Computed values

| compound | symmetry | case | functional | remark | result |
|---|---|---|---|---|---|
| Si3Ge (P-4m2) with B on 1.56% of the Ge sites (1.9×10²⁰ cm⁻³) | - | ordered alloy, periodic array of neutral dopants, at the undoped r2SCAN lattice, no spin-orbit coupling | LAK on r2SCAN geometries | the same calculation in HSE06 missed its lab check | hole optical effective mass 0.332 m_0; Drude plasma frequency 0.885 eV |
| an isolated pair of neutral V and Zr atoms | - | lowest electronic state found, spin-unrestricted | scalar-relativistic r2SCAN | - | net number of unpaired spins at a separation of 0.25 Å 1; net number of unpaired spins at a separation of 0.3 Å 3; net number of unpaired spins at a separation of 0.35 Å 5; net number of unpaired spins at a separation of 0.4 Å 5; net number of unpaired spins at a separation of 0.45 Å 1; net number of unpaired spins at a separation of 0.5 Å 1 |
| F migration (inward) at C54 TiSi2(111) (Si termination) | - | axes a < b < c, the most weakly bound atom of an adsorbed layer of 4.4 F atoms/nm² (3 per cell), with the others left on the surface, from its most stable site up to 2.15 Å deep to that 2.15 to 4.3 Å deep | RPBE + harmonic transition-state theory on rescaled rev-vdW-DF2 geometries and vibrations | not checked against measurements; the clean surface is partly reconstructed; a lower route may have been missed | log₁₀[k(200 °C)/s⁻¹] 9.7; log₁₀[k(300 °C)/s⁻¹] 10.3; log₁₀[k(400 °C)/s⁻¹] 10.7 |
| gold cluster containing 2 atoms, supported on iridium(111) | - | lowest total energy among the structures sampled, no cluster-surface reaction | r2SCAN+rVV10 | this method missed its lab check | energy per atom to break the cluster up completely into isolated adatoms on the surface 0.08 eV; dissociation energy for loss of one atom as an isolated adatom 0.16 eV; energy per atom relative to the bulk metal 0.29 eV; E_b = (E_slab + n E_atom − E_cluster/slab)/n 3.53 eV |
| gas-phase reaction SnH3(OiPr) → SnH3(OH) + propene | - | - | r2SCAN-D4//PBE0-D3(BJ) | not checked against measurements | one-step enthalpic barrier at 298 K 229.7 kJ/mol |
| an N dangling bond (backed by three Ga) near the interface of Si3N4 on the polar faces of GaN | - | 0.8 Å into the GaN from interface 2, the N face, (000-1), of GaN against Si3N4, total charge 0, reaction: N• + H2 → N-H + H | RPBE | one path at one site in one model; the released atom ends up bonded, not free; not checked against measurements | asymptotic reaction energy (separated reactants to separated products) 0.05 eV |
| InGaZnO4 (amorphous, quench rate = 3 K/ps) | - | Ga atom (bonded to 4 O; 3.94 Å from the defect) at an O vacancy (charge 0; the missing O was bonded to 2 In and 1 Ga; nearest metals Ga at 1.5 Å, In at 1.8 Å, In at 2.4 Å, Zn at 3.2 Å and Zn at 3.2 Å) | HSE06 on r2SCAN geometries | such values missed their lab check; a learned potential made the glass | C_Q (e²qQ/h) of ⁷¹Ga -3.2 MHz |
| elementary step CHNH2* → CNH2* + H* on Si-terminated MoSi2(10-11) (hexagonal phase) | - | - | harmonic transition-state theory on rev-vdW-DF2 | this method missed its lab check on barriers | log10 of the forward rate constant in s⁻¹ at 200 °C 7.8; log10 of the forward rate constant in s⁻¹ at 300 °C 8.9; log10 of the forward rate constant in s⁻¹ at 400 °C 9.7; log10 of the reverse rate constant in s⁻¹ at 300 °C, per site at unit coverages 7.6 |
| amorphous oxide with a metal composition of In:Ga:Zn = 1:4:1 | - | Ga atom (neighbours O at 1.85, 1.91, 1.92 and 2.03 Å; H at 1.87 Å; nearest metal Ga at 2.86 Å; 1.87 Å from the defect) at an O vacancy holding two H (charge +1; as H2; the missing O was bonded to 1 In and 2 Ga; nearest metals Ga at 2.1 Å, In at 2.5 Å, Ga at 2.6 Å, Ga at 2.9 Å and Ga at 3.4 Å) | HSE06 on r2SCAN geometries | a learned potential made the glass; this form is never the stable one in HSE06 | N_s↑ − N_s↓ in the atom's PAW sphere 0.031 electrons; on-site p spin magnetisation within the PAW radius 0.057 electrons; on-site d spin population (PAW sphere) 0.018 electrons |
| fluorinated α-Al2O3(0001), with 15.3 F per nm² | - | ligand transfer F* + Ga(CH3)3 → CH3* + GaF(CH3)2, which hands CH3 to a top Al atom (originally bonded to 3 O and 3 F), 1.37 nm² cell | r2SCAN+rVV10 | - | carbon-aluminum distance in the transition-state geometry, for the bond that forms 2.14 Å; gallium-fluorine distance in the transition-state geometry, for the bond that forms 2.29 Å; Ga-C separation at the saddle point (bond broken in the reaction) 2.16 Å; F-Al separation at the saddle point (bond broken in the reaction) 1.73 Å; lower bound for the TS imaginary mode (magnitude) 85 cm-1 |
| gas-phase reaction HfCl3(OEt) → HfCl3(OH) + C2H4 | - | - | ωB97M-V//PBE0-D3(BJ) | not checked against measurements | heat of reaction at 298 K (ΔH, negative if exothermic) 69.2 kJ/mol; Gibbs free energy of reaction at 298 K and 1 bar 23 kJ/mol; Gibbs free energy of reaction at 500 K and 1 bar -12 kJ/mol; Gibbs free energy of reaction at 700 K and 1 bar -48 kJ/mol |
| L12 Zr3Al | - | single-crystalline, specularity parameter p = 0, average over crystal orientations | PBEsol + a Boltzmann size-effect model | not checked against measurements; its bulk resistivity comes from a calculation that missed its lab check | 295 K resistivity of a 5 nm-thick film 44.8 uOhm cm; 295 K resistivity of a 10 nm-thick film 37.7 uOhm cm; 295 K resistivity of a 20 nm-thick film 34.2 uOhm cm; 295 K resistivity of a 50 nm-thick film 32.2 uOhm cm |
| isolated system of one neutral rhenium atom and one neutral platinum atom | - | lowest-lying state found, classical elastic scattering, repulsive part of the interaction, vs. relative kinetic energy | scalar-relativistic LDA | not checked against measurements | transport cross-section σ_tr at E = 100 eV 5.23 Å²; transport cross-section σ_tr at E = 300 eV 3.62 Å²; transport cross-section σ_tr at E = 1000 eV 2.21 Å²; transport cross-section σ_tr at E = 3000 eV 1.30 Å² |
| (0001)-oriented β-Si3N4 with 6.0 NH2 and 6.0 NH surface species per nm² | - | band of the antisymmetric Si-N stretch of NH bonded to two Si (one mode per cell) at the reacting site before the step N-H* + Hf(NMe2)4 → N-Hf(NMe2)3* + HNMe2, 1.5 nm² per periodic cell | r2SCAN+rVV10 | not checked against measurements; less sure, as it couples to atoms that were held | infrared intensity I_⊥ (per cell, field perpendicular to the surface plane) 2.5 km/mol |
| amorphous In-Ga-Zn oxide (In:Ga:Zn = 4:2:3) | - | O atom (bonded to 4 In; 2.66 Å from the defect) at interstitial H (charge -1; as H on metal; nearest metals Zn at 1.6 Å, In at 1.9 Å, In at 2.4 Å, In at 3.1 Å and In at 3.2 Å) | r2SCAN | not checked against measurements; a learned potential made the glass; usually not the lowest form at this charge; includes a lasting rearrangement of the glass; without the cell's charged background, about 0.2 eV higher per unit of positive charge; with the core hole its sign may differ | initial-state chemical shift of the O 1s binding energy from its mean in the defect-free film -0.16 eV; initial-state O 1s core-level shift (CLS) from the same atom's binding energy in the pristine structure 0.01 eV |
| nickel disilicide (NiSi2) | Fm-3m | free-standing (111) slab, 4.97 nm thick,, conduction along [10-1] at 300 K, partitioned by atomic-sphere projection weights, slab of 48 atomic layers cleaved to leave Si 0.78 Å above the underlying Ni plane on each face | r2SCAN | - | G_layer/G_total (ballistic, layer 7 from the top, Si) 1.1 %; G_layer/G_total (ballistic, layer 8 from the top, Ni) 4.3 %; G_layer/G_total (ballistic, layer 9 from the top, Si) 1.2 %; G_layer/G_total (ballistic, layer 10 from the top, Si) 1.2 %; G_layer/G_total (ballistic, layer 11 from the top, Ni) 4.1 %; G_layer/G_total (ballistic, layer 12 from the top, Si) 1.2 % |
| SiF2⁺ formation from gas-phase SiF2Cl (e⁻ + SiF2Cl → SiF2⁺ + Cl + 2e⁻) | - | - | PBE0-D3(BJ)//ωB97X-D3(BJ) | not checked against measurements | thermodynamic threshold energy at 0 K 13.41 eV |
| polar orthorhombic ZrO2 with Ge substituting for 6.25% of the cations | - | film orientation (111), biaxial strain 0%, one Zr30Ge2O64 SQS, switching path: uniform, polar ↔ spacer layer swap | r2SCAN+rVV10 | - | cell volume per cation at the saddle point 33.81 Å³; calculated E_g (at the transition state) 4.6 eV |
| interstitial Ga in amorphous Al2O3 | - | most stable site in each amorphous cell, cell-averaged | r2SCAN+rVV10 on r2SCAN geometries | not checked against measurements; a learned potential made the glass; charge or spin leaves the guest in some cells | charge-state transition level (+/0) referenced to the VBM 3.92 eV |
| cadmium(II) telluride (CdTe) | F-43m | γ-line for a rigid shift of 1/2[1-10] on the (111) plane, shuffle set, p = 10×10²⁰ cm⁻³ | r2SCAN | not checked against measurements | unstable stacking-fault energy, relaxed only along the normal 449 mJ/m²; fractional slip displacement at the energy maximum, relaxed only along the plane normal 0.5; theoretical shear strength from the maximum slope of the γ-surface slip path, with relaxation only perpendicular to the slip plane 3.34 GPa |
| amorphous SiC:H dielectric whose H atomic fraction is 42% (represented by Si40C44H60) | - | reaction Si-H + HF → Si-F + H2 of one molecule with one Si-H bond, lowest-lying among such bonds considered | r2SCAN on r2SCAN+rVV10 geometries | barely checked against measurements; the glass is a bond-switching model; probably about 0.2 eV too low, to judge by coupled cluster on molecules | TS energy (relative to the isolated molecule and bare glass) 0.91 eV |
| P diffusion along the Σ5 (210)[001] symmetric tilt grain boundary in fcc Cu | - | - | RPBE | the same calculation in r2SCAN missed its lab check | energy of P in the substitutional position above its ground-state configuration there 0.00 eV; substitutional phosphorus–copper vacancy pair energy relative to the most stable phosphorus state there 0.28 eV; energy of the P interstitial/interstitialcy relative to the lowest-energy P configuration there 0.11 eV |
| 2H-aluminium nitride | - | C interstitial | r2SCAN | the spin is unsure; a lower state may be missing | no. of unpaired e⁻ (charge +4) 0.0; no. of unpaired e⁻ (charge +2) 0.0; no. of unpaired e⁻ (charge +1) 1; no. of unpaired e⁻ (charge 0) 2; no. of unpaired e⁻ (charge -1) 1; no. of unpaired e⁻ (charge -2) 0.0 |
| Ni2ZrAl | Fm-3m | single-crystalline, (110) top surface, I ∥ [1-10], specularity parameter p = 0 at all surfaces | RPBE + a Boltzmann size-effect model | not checked against measurements; its bulk resistivity comes from a calculation that missed its lab check; the lattice has imaginary phonons at 295 K in one or more functionals | 295 K resistivity of a 5 nm-thick film 75.4 uOhm cm; 295 K resistivity of a 10 nm-thick film 66.7 uOhm cm; 295 K resistivity of a 20 nm-thick film 62.8 uOhm cm |